compound, symmetry, method, result
Ga₄Sr₅, C2/m, r2SCAN, elastic constant (C11) 29.9 GPa; elastic constant (C12) 26.6 GPa; elastic constant (C13) 17.0 GPa; elastic constant (C22) 57.2 GPa; elastic constant (C23) 17.1 GPa; elastic constant (C33) 48.0 GPa
C₃TaTi₂, Pnma, r2SCAN, elastic constant (C11) 579 GPa; elastic constant (C12) 130 GPa; elastic constant (C13) 160 GPa; elastic constant (C22) 618 GPa; elastic constant (C23) 131 GPa; elastic constant (C33) 577 GPa
Zr6FeNi, Amm2, r2SCAN, elastic constant (C44) 34.5 GPa; elastic constant (C55) 28.0 GPa; elastic constant (C66) 38.5 GPa
LiScPdSn, F-43m, r2SCAN, elastic constant (C11) 140 GPa; elastic constant (C12) 79.5 GPa; elastic constant (C44) 83.7 GPa
Ni₅Pt₂, C2/m, r2SCAN, elastic constant (C11) 340 GPa; elastic constant (C12) 181 GPa; elastic constant (C13) 141 GPa; elastic constant (C22) 316 GPa; elastic constant (C23) 186 GPa; elastic constant (C33) 348 GPa
GeO₅Sc₂, C2/c, r2SCAN, elastic constant (C44) 62.1 GPa; elastic constant (C55) 71.9 GPa; elastic constant (C66) 47.3 GPa; elastic constant (C15) -17.6 GPa; elastic constant (C25) -5.0 GPa; elastic constant (C35) 9.9 GPa
Rb₂Mg(H₂P₂O₇)₂·2H₂O, P1̄, r2SCAN, elastic constant (C45) 0.9 GPa; elastic constant (C46) 1.3 GPa; elastic constant (C56) 1.5 GPa
C₂H₃N₃O₅SZn₂, Pnma, r2SCAN+rVV10, elastic constant (C11) 66.2 GPa; elastic constant (C12) 31.7 GPa; elastic constant (C13) 43.0 GPa; elastic constant (C22) 109 GPa; elastic constant (C23) 49.6 GPa; elastic constant (C33) 105 GPa
CoNiSb₄, P2/m, r2SCAN, elastic constant (C11) 139 GPa; elastic constant (C12) 110 GPa; elastic constant (C13) 56.0 GPa; elastic constant (C22) 138 GPa; elastic constant (C23) 37.4 GPa; elastic constant (C33) 235 GPa
NSnZr₃, Cmcm, r2SCAN, elastic constant (C11) 213 GPa; elastic constant (C12) 117 GPa; elastic constant (C13) 121 GPa; elastic constant (C22) 168 GPa; elastic constant (C23) 104 GPa; elastic constant (C33) 252 GPa
O₅Sc₂SeSr₃, P4/mmm, r2SCAN, elastic constant (C11) 181 GPa; elastic constant (C12) 99.3 GPa; elastic constant (C13) 48.5 GPa; elastic constant (C33) 112 GPa; elastic constant (C44) 29.2 GPa; elastic constant (C66) 80.8 GPa
GeLa₆Zn₅, Cmmm, r2SCAN, elastic constant (C44) 32.8 GPa; elastic constant (C55) 33.5 GPa; elastic constant (C66) 18.3 GPa
Mg3ZnV8O16, C2, r2SCAN+U, elastic constant (C46) 0.0 GPa
Li2Tm3Ge3, Cmcm, r2SCAN, elastic constant (C44) 58.0 GPa; elastic constant (C55) 57.6 GPa; elastic constant (C66) 67.2 GPa
yttrium pyrogermanate, C2/m, r2SCAN, elastic constant (C44) 62.0 GPa; elastic constant (C55) 67.2 GPa; elastic constant (C66) 47.8 GPa; elastic constant (C15) -12.1 GPa; elastic constant (C25) 37.0 GPa; elastic constant (C35) 13.7 GPa
Pt2SnGe2, C2/m, r2SCAN, elastic constant (C11) 209 GPa; elastic constant (C12) 102 GPa; elastic constant (C13) 82.3 GPa; elastic constant (C22) 152 GPa; elastic constant (C23) 106 GPa; elastic constant (C33) 190 GPa
AsBiCo, P2₁/c, r2SCAN, elastic constant (C44) 67.1 GPa; elastic constant (C55) 59.2 GPa; elastic constant (C66) 87.6 GPa; elastic constant (C15) 10.8 GPa; elastic constant (C25) -16.4 GPa; elastic constant (C35) -25.9 GPa
C₂H₄CdCl₂N₄, P2₁/c, r2SCAN+rVV10, elastic constant (C11) 34.4 GPa; elastic constant (C12) 18.8 GPa; elastic constant (C13) 21.4 GPa; elastic constant (C22) 65.3 GPa; elastic constant (C23) 25.0 GPa; elastic constant (C33) 74.6 GPa
CaCu₂O₆Sr₃, Cm, r2SCAN, elastic constant (C46) 9.3 GPa
As₆Ba₂Cu₇O₂₄, P1̄, r2SCAN, elastic constant (C45) 4.7 GPa; elastic constant (C46) -4.3 GPa; elastic constant (C56) -0.5 GPa
V2Si4O11, P-1, r2SCAN+U, elastic constant (C24) -5.5 GPa; elastic constant (C25) -1.5 GPa; elastic constant (C26) 2.0 GPa; elastic constant (C34) -32.5 GPa; elastic constant (C35) -10.6 GPa; elastic constant (C36) -15.5 GPa
IrTa₇, Pm3̄, r2SCAN, elastic constant (C11) 390 GPa; elastic constant (C12) 149 GPa; elastic constant (C44) 84.2 GPa
dimanganese nitride, P3̄1m, r2SCAN, elastic constant (C11) 218 GPa; elastic constant (C12) 54.2 GPa; elastic constant (C13) 51.6 GPa; elastic constant (C33) 210 GPa; elastic constant (C44) 90.0 GPa; elastic constant (C15) -0.9 GPa
C₁₄H₁₄CdN₂O₅S₂, C2/c, r2SCAN+rVV10, elastic constant (C11) 59.0 GPa; elastic constant (C12) 13.2 GPa; elastic constant (C13) 11.1 GPa; elastic constant (C22) 34.9 GPa; elastic constant (C23) 10.6 GPa; elastic constant (C33) 24.2 GPa
C₁₀H₈ClCuN₂S, P1̄, r2SCAN+rVV10, elastic constant (C44) 5.7 GPa; elastic constant (C55) 9.0 GPa; elastic constant (C66) 6.7 GPa; elastic constant (C14) 0.6 GPa; elastic constant (C15) -1.5 GPa; elastic constant (C16) -0.3 GPa
Mo₂Nb₂W₃, R3̄m, r2SCAN, elastic constant (C11) 413 GPa; elastic constant (C12) 181 GPa; elastic constant (C13) 203 GPa; elastic constant (C33) 384 GPa; elastic constant (C44) 135 GPa; elastic constant (C14) -25.4 GPa
MgTiPdPt, F-43m, r2SCAN, elastic constant (C11) 176 GPa; elastic constant (C12) 147 GPa; elastic constant (C44) 73.3 GPa
CsK2Fe3(P2O7)2Cl, P-1, r2SCAN+U, elastic constant (C11) 120 GPa; elastic constant (C12) 21.8 GPa; elastic constant (C13) 28.1 GPa; elastic constant (C22) 85.2 GPa; elastic constant (C23) 17.9 GPa; elastic constant (C33) 83.5 GPa
Mn₂Se₄Sn, Pnma, r2SCAN+rVV10, elastic constant (C44) 18.4 GPa; elastic constant (C55) 18.1 GPa; elastic constant (C66) 21.5 GPa
Cu₂Fe₃Pt₄, C2/m, r2SCAN, elastic constant (C46) -0.8 GPa
C₂H₂Cl₂Cu₂N₃, Pnna, r2SCAN+rVV10, elastic constant (C44) 8.8 GPa; elastic constant (C55) 5.8 GPa; elastic constant (C66) 1.9 GPa
IrRu₂V, P1, r2SCAN, elastic constant (C24) -2.1 GPa; elastic constant (C25) -7.8 GPa; elastic constant (C26) 4.7 GPa; elastic constant (C34) -3.9 GPa; elastic constant (C35) -0.8 GPa; elastic constant (C36) 6.4 GPa